Simulation summary

According to r²SCAN+rVV10, wurtzite AlN with Y on 4.17% of the cation sites (stress-free, one quasi-random Al46Y2N48 cell, lowest unconstrained path found for polarization reversal in 48 formula units) has a volume per cation at the transition state of 21.68 Å3, a lattice parameter ratio c/a of the transition-state structure of 1.616 and a calculated E_gap (at the transition state) of 4.13 eV.